First-principles data

We ran PBEsol on chalcopyrite CdGeP2 (I-42d) and found that its theoretical largest energy gap near the Fermi level is 0.824 eV and its theoretical energy gap between occupied and unoccupied states is 0.824 eV. In experiments on CdGeP2 (I-42d), the band gap is 1.8 eV.